Computed values

Ga2PtPdLa2N2 (space group P2_1/m, no. 11) by SCAN+rVV10 => electronic DOS in a window of about ±0.4 eV centered on the Fermi energy 0.315 states/eV per atom
Ca8Zn6AlCd (space group Cmmm) by vdW-DF-C09 => electronic DOS in a window of about ±0.4 eV centered on the Fermi energy 0.646 states/eV per atom
Pt2P (space group I4/mcm, no. 140), in the unit cell of Ni2P by AM05 => electronic DOS in a window of about ±0.4 eV centered on the Fermi energy 0.402 states/eV per atom
Co4CuSe8 (space group F-43m), +1.2% uniaxial strain along [001] by DFT (r2SCAN) => electronic DOS in a window of about ±0.4 eV centered on the Fermi energy 0.511 states/eV per atom, energy difference ΔE with respect to the unstrained lattice 0.483 meV atom⁻¹, uniaxial stress (+ tensile, − compressive) 0.765 GPa
IrCoTa (space group Cmmm, no. 65) by DFT (r2SCAN) => electronic DOS in a window of about ±0.4 eV centered on the Fermi energy 0.523 states/eV per atom, total-energy difference E − E(ordered Pmmm) -34.67 meV atom⁻¹
Pb3Si13 (space group R3m, no. 160) by WC => electronic DOS in a window of about ±0.4 eV centered on the Fermi energy 0.155 states/eV per atom
Sn4Au4YLa3 (space group C2/m, no. 12) by hybrid DFT (HSE06) => electronic DOS in a window of about ±0.4 eV centered on the Fermi energy 0.334 states/eV per atom
Al13C2 (space group R-3m, no. 166) by hybrid DFT (HSE06) => electronic DOS in a window of about ±0.4 eV centered on the Fermi energy 0.290 states/eV per atom, Voigt–Reuss–Hill shear modulus 23.98 GPa, E_VRH 64.75 GPa, elastic tensor component C11 97.36 GPa, elastic tensor component C12 53.71 GPa, elastic tensor component C13 54.12 GPa
Nb5Si3 (space group I4/mcm), at 8 GPa by DFT (r2SCAN) => electronic DOS in a window of about ±0.4 eV centered on the Fermi energy 0.381 states/eV per atom
ZrGe5P8 (space group I-4, no. 82) by DFT-LDA => electronic DOS in a window of about ±0.4 eV centered on the Fermi energy 0.296 states/eV per atom
TaNb2Ni2Al7 (space group Cm) by BEEF-vdW => electronic DOS in a window of about ±0.4 eV centered on the Fermi energy 0.626 states/eV per atom
Zn4Rh8CdMgSi2 (space group I4/mmm, no. 139), applied [001]–[100] shear of +4.5% by DFT (r2SCAN) => electronic DOS in a window of about ±0.4 eV centered on the Fermi energy 0.315 states/eV per atom, energy difference ΔE with respect to the unstrained lattice 8.914 meV atom⁻¹, shear stress 4.640 GPa
Al5NiCoTi4 (space group Pm, no. 6) by hybrid DFT (HSE06) => electronic DOS in a window of about ±0.4 eV centered on the Fermi energy 0.384 states/eV per atom
AlIn5P2As4 (space group P4mm, no. 99), uniaxial strain ∥ [110]: +1% by WC => electronic DOS in a window of about ±0.4 eV centered on the Fermi energy 0.457 states/eV per atom
BaSbTe2F (space group P2_1/c, no. 14), in the unit cell of BaSbSe2F by r2SCAN+D3(BJ)-ATM => electronic DOS in a window of about ±0.4 eV centered on the Fermi energy 0.230 states/eV per atom
PdNbSi (space group Pnma, no. 62), (010) in-plane biaxial strain of +2.4% by MS-B86bl => electronic DOS in a window of about ±0.4 eV centered on the Fermi energy 0.536 states/eV per atom
CoLaGe (space group P4/nmm, no. 129), treated as non-magnetic by vdW-DF-cx => electronic DOS in a window of about ±0.4 eV centered on the Fermi energy 0.881 states/eV per atom
MoW2Ta3 (space group Cmmm, no. 65) by DFT-LDA => electronic DOS in a window of about ±0.4 eV centered on the Fermi energy 0.720 states/eV per atom
Al4Ga2N5As (space group P3m1, no. 156) by DFT-LDA => electronic DOS in a window of about ±0.4 eV centered on the Fermi energy 0.163 states/eV per atom
SnSc3N2 (space group P6_3/mmc, no. 194) by HISS => electronic DOS in a window of about ±0.4 eV centered on the Fermi energy 0.184 states/eV per atom, Voigt–Reuss–Hill shear modulus 110.8 GPa, E_VRH 266.5 GPa, elastic tensor component C11 307.3 GPa, elastic tensor component C12 82.26 GPa, elastic tensor component C13 65.82 GPa
Ni4Ti3 (space group R-3, no. 148), external pressure of 12 GPa by DFT (r2SCAN) => electronic DOS in a window of about ±0.4 eV centered on the Fermi energy 0.747 states/eV per atom
FeS2I (space group C2/m), +1.5% biaxial strain in the (001) plane by DFT (r2SCAN) => electronic DOS in a window of about ±0.4 eV centered on the Fermi energy 0.538 states/eV per atom, maximum atom-resolved spin moment 0.803 μ_B
Ag3Ge (space group Pm-3m) by SOGGA11 => electronic DOS in a window of about ±0.4 eV centered on the Fermi energy 0.321 states/eV per atom
C3H6N10Te3 (space group P1, no. 1), external pressure of 2 GPa by rVV10 => electronic DOS in a window of about ±0.4 eV centered on the Fermi energy 0.150 states/eV per atom